Relaxed structures from a DFT study of Re on Si's site at the 30° Shockley partial in Si (Fd-3m)

They can include metastable forms and reference structures, such as a clean host or a free molecule. Learned potentials proposed many of the starting structures, and made any amorphous part.

The defect in the dipole's cell (ReSi575, net moment 1 μB), relaxed in r2SCAN:
576
Lattice="20.5541 -18.8822 0.9265 19.5229 18.8822 -0.7957 0 0 15.3992" pbc="T T T"
Si 11.992 9.029 -0.319
Si 27.575 9.808 -0.265
Si 16.502 5.89 -0.152
Si 25.394 6.661 -0.164
Si 25.368 9.011 -0.18
Si 14.224 9.833 -0.218
Si 14.238 12.211 -0.216
Si 16.555 3.533 -0.081
Si 23.237 3.525 -0.055
Si 23.182 5.878 -0.117
Si 18.728 6.668 -0.12
Si 18.706 9.026 -0.142
Si 20.931 9.805 -0.134
Si 20.936 12.162 -0.112
Si 23.157 12.944 -0.134
Si 16.485 12.969 -0.136
Si 16.53 15.331 -0.079
Si 23.188 15.301 -0.074
Si 21.028 2.74 -0.036
Si 18.777 16.112 -0.038
Si 12.382 -0.412 0.143
Si 18.928 -0.396 0.086
Si 14.555 0.388 0.072
Si 21.137 0.386 0.069
Si 12.423 -2.78 0.267
Si 25.764 -2.748 0.267
Si 28.089 -6.664 0.41
Si 10.289 -6.037 0.436
Si 10.283 -3.728 0.436
Si 30.324 -5.848 0.515
Si 30.337 -3.462 0.463
Si 8.051 -6.739 0.553
Si 5.874 -2.778 0.667
Si 32.592 -2.693 0.807
Si 5.947 -0.397 0.84
Si 3.782 0.406 0.924
Si 39.481 -0.398 1.019
Si 37.266 0.405 1.039
Si 32.773 -0.337 1.196
Si 4.061 2.76 1.155
Si 6.33 3.526 1.24
Si 6.377 5.891 1.317
Si 33.108 3.622 1.432
Si 33.135 5.956 1.484
Si 8.626 6.644 1.518
Si 28.701 6.725 1.633
Si 28.689 9.06 1.645
Si 10.877 9.835 1.582
Si 9.182 -0.626 1.716
Si 10.952 2.692 1.681
Si 30.905 2.884 1.698
Si 13.138 5.878 1.681
Si 15.353 9.04 1.721
Si 13.177 3.515 1.764
Si 26.553 3.539 1.82
Si 19.847 5.882 1.815
Si 26.51 5.892 1.757
Si 15.368 6.675 1.753
Si 22.067 6.661 1.808
Si 22.04 9.015 1.789
Si 17.587 9.815 1.776
Si 24.257 9.794 1.755
Si 24.253 12.144 1.774
Si 17.598 12.176 1.793
Si 19.83 12.955 1.818
Si 17.686 2.746 1.869
Si 24.355 2.742 1.875
Si 19.905 3.526 1.878
Si 19.875 15.313 1.879
Si 22.104 16.103 1.872
Si 15.606 -0.398 2.045
Si 22.278 -0.401 1.995
Si 28.818 -0.383 2
Si 11.244 0.365 2.038
Si 17.814 0.393 2.01
Si 24.482 0.389 1.966
Si 17.951 -16.119 2.081
Si 20.18 -15.324 2.067
Si 20.237 -12.966 2.145
Si 20.183 -3.534 2.118
Si 15.729 -2.752 2.131
Si 22.401 -2.754 2.127
Si 15.823 -12.153 2.201
Si 22.467 -12.182 2.164
Si 15.825 -9.804 2.229
Si 22.486 -9.822 2.196
Si 18.04 -9.023 2.192
Si 24.719 -9.044 2.245
Si 18.018 -6.671 2.181
Si 24.71 -6.681 2.227
Si 13.573 -5.902 2.244
Si 20.236 -5.889 2.173
Si 13.53 -3.55 2.194
Si 26.906 -3.531 2.232
Si 26.94 -5.894 2.307
Si 9.167 -2.886 2.327
Si 29.13 -2.711 2.315
Si 30.877 0.616 2.281
Si 29.201 -9.855 2.404
Si 11.389 -9.06 2.353
Si 11.376 -6.723 2.373
Si 31.451 -6.667 2.467
Si 6.943 -5.965 2.499
Si 6.958 -3.624 2.543
Si 33.695 -5.898 2.643
Si 33.741 -3.533 2.705
Si 7.246 0.361 2.693
Si 36.005 -2.768 2.795
Si 2.697 -0.408 2.832
Si 0.502 0.399 2.864
Si 36.269 -0.411 2.992
Si 34.107 0.398 3.042
Si 7.475 2.701 3.149
Si 34.199 2.771 3.296
Si 32.03 6.725 3.428
Si 9.747 3.429 3.536
Si 9.753 5.82 3.477
Si 11.994 9.024 3.533
Si 29.795 3.72 3.587
Si 29.793 6.028 3.565
Si 11.989 6.644 3.579
Si 14.232 9.811 3.64
Si 27.582 9.812 3.597
Si 14.323 2.737 3.732
Si 27.66 2.764 3.746
Si 16.496 5.892 3.7
Si 23.187 5.881 3.735
Si 18.725 6.669 3.731
Si 25.398 6.671 3.688
Si 18.704 9.028 3.707
Si 25.37 9.022 3.673
Si 20.93 9.808 3.716
Si 14.254 12.178 3.652
Si 20.938 12.167 3.736
Si 23.164 12.946 3.715
Si 16.494 12.954 3.725
Si 21.033 2.742 3.815
Si 16.548 3.532 3.772
Si 23.242 3.527 3.797
Si 16.548 15.313 3.791
Si 23.205 15.306 3.773
Si 18.787 16.105 3.823
Si 18.965 -0.393 3.931
Si 25.531 -0.402 3.94
Si 21.171 0.39 3.918
Si 27.702 0.398 3.9
Si 21.271 -16.119 3.982
Si 16.882 -15.309 4.033
Si 23.514 -15.326 4.013
Si 19.061 -2.747 4.033
Si 12.229 -0.428 4.048
Si 14.444 0.387 3.952
Si 16.92 -12.954 4.106
Si 23.575 -12.966 4.091
Si 19.139 -12.171 4.08
Si 19.147 -9.814 4.112
Si 21.371 -9.033 4.118
Si 21.353 -6.676 4.106
Si 16.906 -5.889 4.107
Si 23.578 -5.899 4.136
Si 16.853 -3.537 4.056
Si 23.529 -3.543 4.075
Si 12.416 -2.773 4.124
Si 25.749 -2.75 4.118
Si 25.817 -12.192 4.159
Si 12.511 -9.828 4.248
Si 25.844 -9.824 4.184
Si 14.716 -9.024 4.164
Si 14.695 -6.676 4.157
Si 28.084 -9.044 4.301
Si 28.093 -6.665 4.256
Si 10.244 -5.913 4.295
Si 10.224 -3.552 4.3
Si 30.344 -3.455 4.296
Si 8.045 -6.725 4.412
Si 30.331 -5.845 4.353
Si 5.911 -2.801 4.511
Si 32.632 -2.738 4.63
Si 6.114 -0.436 4.63
Si 3.9 0.387 4.732
Si 30.939 0.611 4.739
Si 33 -0.405 4.946
Si 39.505 -0.408 4.92
Si 37.325 0.401 4.96
Si 4.077 2.75 4.995
Si 6.342 3.514 5.073
Si 33.139 3.619 5.248
Si 6.384 5.883 5.159
Si 33.146 5.956 5.322
Si 30.946 2.86 5.407
Si 8.63 6.641 5.363
Si 10.875 9.836 5.429
Si 10.923 2.679 5.546
Si 13.129 5.867 5.536
Si 28.702 6.721 5.526
Si 28.692 9.058 5.517
Si 13.161 3.5 5.619
Si 26.507 5.896 5.613
Si 15.361 6.666 5.611
Si 15.352 9.032 5.584
Si 22.038 9.016 5.64
Si 17.587 9.808 5.631
Si 24.256 9.791 5.61
Si 24.247 12.141 5.632
Si 29.004 -0.356 5.749
Si 17.69 2.749 5.716
Si 24.355 2.742 5.733
Si 19.909 3.529 5.728
Si 26.552 3.544 5.665
Si 19.849 5.884 5.665
Si 22.068 6.663 5.658
Si 17.604 12.168 5.652
Si 19.835 12.952 5.671
Si 19.884 15.31 5.736
Si 22.114 16.104 5.72
Si 17.834 0.396 5.834
Si 17.961 -16.114 5.937
Si 20.186 -15.317 5.923
Si 15.637 -0.399 5.852
Si 22.265 -0.401 5.877
Si 24.467 0.388 5.865
Si 20.239 -12.96 5.997
Si 22.468 -12.174 6.016
Si 15.832 -12.149 6.045
Si 22.489 -9.815 6.047
Si 18.042 -9.022 6.043
Si 18.017 -6.67 6.035
Si 20.234 -5.889 6.025
Si 13.536 -3.554 6.042
Si 20.18 -3.534 5.971
Si 15.734 -2.752 5.973
Si 22.398 -2.755 5.981
Si 11.088 0.347 5.988
Si 15.827 -9.802 6.079
Si 24.723 -9.036 6.097
Si 24.718 -6.672 6.075
Si 13.578 -5.906 6.086
Si 26.923 -3.515 6.073
Si 11.39 -9.063 6.177
Si 11.38 -6.727 6.174
Si 26.952 -5.883 6.152
Si 29.159 -2.695 6.15
Si 29.202 -9.859 6.252
Si 31.447 -6.663 6.315
Si 9.139 -2.875 6.305
Si 6.936 -5.966 6.362
Si 6.939 -3.627 6.426
Si 33.696 -5.913 6.496
Si 33.744 -3.552 6.558
Si 36.001 -2.77 6.65
Si 7.08 0.389 6.646
Si 2.76 -0.407 6.651
Si 0.564 0.397 6.71
Si 36.217 -0.407 6.869
Si 34.045 0.435 6.896
Si 9.135 -0.622 6.957
Si 7.444 2.719 7.019
Si 34.182 2.788 7.145
Si 9.745 5.827 7.332
Si 32.039 6.723 7.27
Si 9.73 3.438 7.392
Si 29.862 3.546 7.412
Si 29.845 5.905 7.404
Si 11.984 6.648 7.43
Si 11.991 9.028 7.382
Si 25.396 6.658 7.548
Si 25.368 9.01 7.528
Si 14.227 9.822 7.498
Si 27.576 9.807 7.454
Si 14.245 12.195 7.52
Si 14.334 2.736 7.578
Si 27.678 2.764 7.583
Si 16.554 3.535 7.621
Si 16.501 5.892 7.552
Si 23.182 5.88 7.588
Si 18.727 6.67 7.582
Si 18.705 9.027 7.562
Si 20.93 9.806 7.569
Si 20.934 12.163 7.592
Si 23.156 12.945 7.57
Si 16.491 12.958 7.578
Si 16.542 15.318 7.649
Si 23.187 15.302 7.631
Si 27.895 0.429 7.712
Si 21.032 2.741 7.668
Si 23.243 3.529 7.65
Si 18.787 16.107 7.676
Si 21.285 -16.118 7.83
Si 12.379 -0.412 7.842
Si 18.924 -0.395 7.791
Si 25.674 -0.397 7.766
Si 14.552 0.389 7.772
Si 21.133 0.387 7.778
Si 16.878 -15.31 7.885
Si 23.526 -15.328 7.856
Si 23.58 -12.967 7.936
Si 19.139 -12.17 7.931
Si 16.845 -3.534 7.908
Si 23.54 -3.535 7.921
Si 19.055 -2.749 7.885
Si 16.919 -12.954 7.954
Si 25.823 -12.197 8.004
Si 19.15 -9.813 7.963
Si 25.846 -9.828 8.031
Si 14.712 -9.029 8.015
Si 21.374 -9.03 7.969
Si 14.686 -6.679 8.009
Si 21.359 -6.673 7.955
Si 16.897 -5.888 7.959
Si 23.586 -5.893 7.985
Si 12.422 -2.779 7.967
Si 25.769 -2.751 7.964
Si 12.498 -9.814 8.096
Si 28.085 -9.046 8.149
Si 28.092 -6.665 8.105
Si 10.288 -6.035 8.137
Si 10.281 -3.727 8.136
Si 30.334 -3.45 8.149
Si 30.328 -5.842 8.204
Si 8.051 -6.738 8.264
Si 5.872 -2.777 8.37
Si 32.624 -2.759 8.476
Si 5.942 -0.396 8.546
Si 3.776 0.406 8.634
Si 33.005 -0.433 8.787
Si 39.524 -0.406 8.762
Si 37.327 0.398 8.811
Si 4.059 2.76 8.858
Si 6.329 3.526 8.941
Si 6.375 5.891 9.018
Si 33.144 3.609 9.124
Si 33.148 5.949 9.167
Si 8.625 6.645 9.219
Si 28.726 6.68 9.343
Si 10.874 9.838 9.279
Si 9.18 -0.624 9.415
Si 10.95 2.693 9.38
Si 30.962 2.817 9.361
Si 13.136 5.879 9.382
Si 15.353 9.037 9.435
Si 28.702 9.031 9.354
Si 13.175 3.516 9.464
Si 26.584 3.518 9.522
Si 19.847 5.881 9.517
Si 26.525 5.875 9.466
Si 15.366 6.673 9.46
Si 22.065 6.662 9.511
Si 22.039 9.015 9.491
Si 17.586 9.814 9.482
Si 24.257 9.793 9.459
Si 24.253 12.143 9.477
Si 17.598 12.175 9.507
Si 19.83 12.954 9.525
Si 31.078 0.503 9.621
Si 17.685 2.745 9.569
Si 24.374 2.74 9.577
Si 19.905 3.526 9.579
Si 19.875 15.312 9.593
Si 22.103 16.104 9.579
Si 15.601 -0.399 9.745
Si 22.292 -0.402 9.694
Si 28.944 -0.419 9.714
Si 11.243 0.366 9.738
Si 17.808 0.393 9.711
Si 24.504 0.39 9.661
Si 17.961 -16.116 9.786
Si 20.187 -15.322 9.77
Si 20.24 -12.963 9.846
Si 20.187 -3.533 9.819
Si 15.728 -2.753 9.831
Si 22.407 -2.754 9.828
Si 15.834 -12.154 9.897
Si 22.469 -12.181 9.865
Si 15.827 -9.805 9.927
Si 22.488 -9.821 9.896
Si 18.043 -9.023 9.891
Si 24.72 -9.044 9.945
Si 18.021 -6.67 9.88
Si 24.711 -6.682 9.925
Si 13.572 -5.905 9.943
Si 20.239 -5.888 9.872
Si 13.528 -3.552 9.893
Si 26.909 -3.539 9.925
Si 26.942 -5.901 10.004
Si 9.166 -2.884 10.027
Si 29.141 -2.748 10.03
Si 29.199 -9.854 10.104
Si 11.392 -9.065 10.051
Si 11.376 -6.727 10.072
Si 31.444 -6.662 10.168
Si 6.942 -5.962 10.203
Si 6.958 -3.622 10.245
Si 33.68 -5.874 10.363
Si 7.248 0.363 10.394
Si 33.699 -3.497 10.45
Si 35.979 -2.765 10.502
Si 2.701 -0.409 10.553
Si 0.507 0.397 10.602
Si 36.206 -0.407 10.723
Si 34.02 0.401 10.806
Si 7.475 2.703 10.849
Si 34.201 2.771 11.004
Si 32.057 6.716 11.12
Si 9.746 3.43 11.236
Si 9.752 5.822 11.178
Si 11.99 9.029 11.233
Si 29.846 3.616 11.308
Si 29.845 5.96 11.268
Si 11.988 6.648 11.279
Si 14.224 9.825 11.346
Si 27.587 9.802 11.293
Si 14.321 2.736 11.431
Si 16.495 5.887 11.401
Si 23.19 5.878 11.433
Si 18.723 6.667 11.431
Si 25.404 6.661 11.389
Si 18.704 9.025 11.409
Si 25.374 9.014 11.372
Si 20.93 9.807 11.417
Si 14.238 12.199 11.364
Si 20.941 12.165 11.438
Si 23.165 12.947 11.416
Si 16.481 12.967 11.431
Si 21.038 2.74 11.512
Si 27.688 2.746 11.476
Si 16.547 3.528 11.472
Si 23.249 3.524 11.494
Si 16.523 15.329 11.501
Si 23.209 15.306 11.475
Si 18.768 16.108 11.528
Si 18.965 -0.395 11.626
Si 25.575 -0.4 11.624
Si 21.173 0.388 11.611
Si 21.269 -16.118 11.689
Si 16.882 -15.308 11.735
Si 23.512 -15.326 11.717
Si 19.062 -2.749 11.732
Si 12.227 -0.429 11.747
Si 27.785 0.346 11.662
Si 14.442 0.386 11.652
Si 16.921 -12.953 11.807
Si 23.573 -12.967 11.793
Si 19.14 -12.168 11.781
Si 19.15 -9.811 11.813
Si 21.374 -9.03 11.818
Si 21.358 -6.672 11.806
Si 16.906 -5.89 11.806
Si 23.586 -5.894 11.836
Si 16.853 -3.538 11.755
Si 23.543 -3.535 11.774
Si 12.416 -2.775 11.823
Si 25.773 -2.75 11.821
Re 30.227 1.047 11.798
Si 25.815 -12.193 11.86
Si 12.512 -9.833 11.944
Si 25.841 -9.827 11.884
Si 14.718 -9.029 11.863
Si 14.695 -6.679 11.856
Si 28.079 -9.048 12.003
Si 28.084 -6.671 11.958
Si 10.245 -5.916 11.993
Si 10.224 -3.554 11.999
Si 30.328 -3.487 12.008
Si 8.048 -6.732 12.11
Si 30.317 -5.861 12.058
Si 5.913 -2.797 12.212
Si 32.519 -2.567 12.31
Si 6.123 -0.434 12.333
Si 3.913 0.388 12.438
Si 32.387 -0.108 12.46
Si 39.452 -0.405 12.639
Si 37.249 0.402 12.691
Si 4.079 2.752 12.697
Si 6.343 3.516 12.774
Si 6.384 5.884 12.859
Si 33.143 3.637 12.958
Si 33.148 5.968 13.031
Si 8.63 6.643 13.064
Si 10.874 9.84 13.131
Si 10.924 2.679 13.245
Si 31 2.786 13.222
Si 13.128 5.869 13.234
Si 28.718 6.687 13.214
Si 28.7 9.033 13.202
Si 13.161 3.501 13.318
Si 26.516 5.879 13.308
Si 15.361 6.666 13.309
Si 15.351 9.031 13.278
Si 22.039 9.014 13.337
Si 17.585 9.81 13.328
Si 24.256 9.791 13.304
Si 24.25 12.14 13.328
Si 17.601 12.172 13.347
Si 17.69 2.746 13.413
Si 24.359 2.737 13.429
Si 19.908 3.527 13.423
Si 26.563 3.524 13.39
Si 19.849 5.881 13.362
Si 22.067 6.661 13.355
Si 19.833 12.953 13.369
Si 19.881 15.312 13.43
Si 22.112 16.104 13.416
Si 15.636 -0.4 13.55
Si 29.077 -0.351 13.511
Si 17.834 0.393 13.53
Si 24.477 0.386 13.55
Si 17.944 -16.115 13.645
Si 20.174 -15.319 13.627
Si 22.271 -0.404 13.561
Si 20.234 -12.961 13.699
Si 22.465 -12.174 13.718
Si 15.834 -12.147 13.748
Si 22.489 -9.813 13.747
Si 18.043 -9.021 13.743
Si 18.019 -6.669 13.734
Si 20.236 -5.888 13.724
Si 13.535 -3.556 13.741
Si 20.183 -3.534 13.669
Si 15.734 -2.754 13.672
Si 22.401 -2.756 13.679
Si 11.091 0.347 13.688
Si 15.828 -9.8 13.78
Si 24.723 -9.032 13.797
Si 24.722 -6.666 13.777
Si 13.578 -5.909 13.785
Si 26.942 -3.496 13.785
Si 11.392 -9.071 13.875
Si 11.38 -6.733 13.872
Si 26.957 -5.871 13.855
Si 29.189 -2.685 13.872
Si 29.201 -9.856 13.953
Si 31.438 -6.66 14.019
Si 9.142 -2.876 14.005
Si 6.937 -5.965 14.055
Si 6.942 -3.627 14.122
Si 33.662 -5.839 14.182
Si 33.671 -3.445 14.231
Si 35.946 -2.734 14.342
Si 2.758 -0.408 14.345
Si 7.09 0.39 14.345
Si 0.56 0.398 14.398
Si 35.977 -0.359 14.537
Si 33.699 0.461 14.534
Si 9.141 -0.623 14.659
Si 7.448 2.72 14.718
Si 34.14 2.779 14.867
Si 9.747 5.828 15.031
Si 32.033 6.726 14.978
Si 9.733 3.439 15.092
Si 29.849 3.566 15.136
Si 29.835 5.917 15.119
Si 11.986 6.649 15.13
Si 14.335 2.736 15.277
Si 27.674 2.746 15.308
Si 27.855 0.396 15.386
Si 21.282 -16.118 15.528
Si 25.641 -0.398 15.465
Si 16.848 -15.32 15.59
Si 23.524 -15.327 15.555
Si 23.579 -12.967 15.635
Si 19.128 -12.175 15.633
Si 16.845 -3.534 15.606
Si 23.538 -3.537 15.622
Si 19.055 -2.749 15.583
Si 16.906 -12.962 15.659
Si 25.822 -12.197 15.704
Si 19.146 -9.817 15.663
Si 25.845 -9.827 15.731
Si 14.711 -9.028 15.715
Si 21.37 -9.033 15.669
Si 14.686 -6.679 15.709
Si 21.357 -6.675 15.655
Si 16.897 -5.888 15.658
Si 23.583 -5.895 15.685
Si 12.497 -9.812 15.799
Si 28.083 -9.045 15.85
